Crystal  Symmetry  System  Method  Result
CuO7S2  P-1  -  SevenNet-l3i5 (machine-learned potential)  mean atomic volume 14.5 Å^3/atom
PdS2Tl2  Cmc21  -  PET-OMat-S (machine-learned potential)  mean atomic volume 25.8 Å^3/atom
Nb5Si3  I4/mcm  (110) in-plane biaxial strain of -3.6%  PBEsol  DOS within ~0.4 eV of EF 0.428 states/eV per atom; strain energy 56.91 meV per atom; ⟨σ∥⟩ (tension positive) -16.84 GPa
InO4V-V  -  (100) in-plane biaxial strain of -1%  HSE06  calculated Eg^dir 3.097 eV